Computed values

Task: estimate the HSE06 hybrid DFT result for the (F_O + Hf_Y) complex in cubic yttrium oxide (charge -2, spin 1, on the Y site with 6 O at a mean 2.28 Å, about C1 symmetry, nucleus: F with 4 Y at 2.28 to 2.43 Å and 3 O at 2.56 to 2.61 Å, part of the defect, 4.16 Å from the atom with the most spin) (remark: in a test radical the isotropic part was over 25% off the all-electron value).
Answer: smallest-magnitude principal value of the ¹⁹F hyperfine tensor 15.4 MHz, intermediate-magnitude principal value of the ¹⁹F hyperfine tensor 16.4 MHz, largest-magnitude principal value of the ¹⁹F hyperfine tensor 27.3 MHz and core-polarization contribution to the isotropic ¹⁹F hyperfine constant -1.73 MHz